Computed values

crystal & case & theory & C–Al nearest-neighbour bond length for charge -1 [angstrom] & off-center displacement of C (charge state -1) [angstrom] \\
\hline
zinc blende AlAs & C dopant on an As site & DD-RSH-CAM & 2.03 & 0.01 \\